{"formula": "Sc3GaO", "sg": "Cmcm", "xc": "r²SCAN", "ρ × λ (worst axis) [×10⁻¹⁶ Ω m²]": 41.5}
{"formula": "MgMn₄S₈", "sg": "R-3m, #166", "xc": "r²SCAN", "ρ × λ (worst axis) [×10⁻¹⁶ Ω m²]": 199, "transport spin polarization P_t [%]": 14}